DFT results

At the DFT-r2SCAN level, K3Ta12O31 (Pm) shows a shear modulus of 88 GPa and a Young's modulus E of 229 GPa.
At the DFT-r2SCAN level, tetragonal ZnIn<sub>2</sub>SnP<sub>4</sub> (I-42m) shows a lattice thermal conductivity along the most conductive direction at 300 K (BTE, r2SCAN) of 38.95 W/m·K.
At the DFT-r2SCAN level, tetragonal AgMg<sub>2</sub>GaS<sub>4</sub> (I-42m) shows a κ<sub>L</sub> along a at 300 K (BTE, r2SCAN) of 3.68 W/m·K, a lattice thermal conductivity along the b axis at 300 K (BTE, r2SCAN) of 3.68 W/m·K, a κ<sub>ph</sub> ∥ c (300 K, BTE, r2SCAN) of 3.19 W/m·K, a Λ at κ<sub>cum</sub>/κ<sub>L</sub> = 0.5 (r2SCAN phonon BTE, 300 K) of 49.6 nm, a directionally averaged lattice thermal conductivity κ<sub>l</sub> at 300 K for a monoisotopic composition (Peierls–Boltzmann equation, r2SCAN) of 3.56 W/m·K and a four-phonon contribution to the total scattering rate of heat-carrying phonons at 300 K (r2SCAN) of 21.3 %.
At the r2SCAN+U level, tetragonal CrTiSbO<sub>6</sub> (P-42<sub>1</sub>m) (remark: without LO-TO splitting) shows a maximum zone-center phonon frequency (no LO-TO splitting) of 803 cm-1.
At the DFT-r2SCAN level, the (1 1 1) facet of cubic Cd<sub>2</sub>Zn (Fm-3m) shows a WF of 3.93 eV.
At the r2SCAN+rVV10 level, the (1 0 0) facet of monoclinic Zn<sub>2</sub>Sn<sub>2</sub>SbP<sub>3</sub> (C2) shows an E<sub>surf</sub> of 0.82 J/m2.
At the DFT-HSE06 level, aluminium nitride shows a lattice contribution to the thermal conductivity at 300 K, maximum over all directions (Boltzmann transport, HSE06) of 343.39 W/m·K.
At the DFT-r2SCAN level, rhombohedral Y<sub>2</sub>Fe<sub>2</sub>Ni<sub>15</sub> (R-3m) shows a calculated bandgap energy of 0.00 eV.